Calculated properties

| Formula | Symmetry | System | Theory | Result |
|---|---|---|---|---|
| NiFe₂TiO₆ | R3 | transition: Curie | r2SCAN+U fit to orders, Monte Carlo | Curie temperature from exchange parameters fitted to energies of magnetic configurations 192 K |
| potassium ferrate(VI) | Fd-3m | - | r2SCAN+U | maximum magnetic moment on an individual atom 1.41 μ_B; net magnetization 0.00 T; energy gain of the FM state over the most stable alternative spin configuration -11 meV per magnetic atom |